formula & system & method & remark & energy of the molecule beside the bond before it reacts (relative to the free gas and the empty glass) [eV] \\
\hline
hydrogenated amorphous silicon nitride (SiN:H) with 20% H (modelled as Si44N62H26) & reaction Si-H + HF → Si-F + H2 of one molecule with one Si-H bond, at one 1.47 Å bond picked as typical, with the attacked Si bonded to H at 1.47, N at 1.72, N at 1.75 and N at 1.85 Å, and the leaving H to 1 Si & rev-vdW-DF2 on r2SCAN+rVV10 geometries & not checked against measurements; the glass is a bond-switching model; other bonds change too & 0.03 \\
hydrogenated amorphous silicon carbonitride (SiCN:H) with 21% H (modelled as Si46N32C26H28) & reaction Si-H + NH3 → Si-NH2 + H2 of one molecule with one Si-H bond, at one 1.49 Å bond picked for a low product, with the attacked Si bonded to 1 H, 2 N and 1 C, and the leaving H to 1 Si & PBE0-D3(BJ) on r2SCAN+rVV10 geometries & not checked against measurements; the glass is a bond-switching model; this glass's gap and easiest reactions may be those of defects & -0.44 \\